First-principles data

PBEsol+D3(BJ) predicts that Al4TeSeS2 (space group P3m1) (P3m1 order with 0% unlike pairs) (remark: doubtful: it includes the strain energy of another functional's geometry) has an enthalpy of formation of -0.61 eV/atom.
DFT-PBEsol gives In3GaN4 (space group P-43m, cubic) an enthalpy of formation of -0.14 eV/atom.
DFT-PBE gives MnZn5O6 (space group P3m1) an enthalpy of formation of -1.41 eV/atom.
DFT-PBEsol predicts that GeSb2Se2Te2 (space group I-4m2, tetragonal) has an enthalpy of formation of -0.07 eV/atom.
RPBE predicts that Sc3YGaN5 (space group R3m) (remark: doubtful: it includes the strain energy of another functional's geometry) has an enthalpy of formation of -1.26 eV/atom.
DFT-PBEsol predicts that CoSi2 (space group I4/mmm, tetragonal) has an enthalpy of formation of -0.22 eV/atom. When CoSi2 (Fm-3m) is measured, the formation enthalpy is -24.6 kcal/mol, or -0.356 eV/atom (298 K).
DFT-PBEsol gives MoGa (space group P213) an enthalpy of formation of 0.03 eV/atom.
rSCAN predicts that NbAs (space group Fm-3m) (remark: doubtful: it includes the strain energy of another functional's geometry) has an enthalpy of formation of -0.35 eV/atom.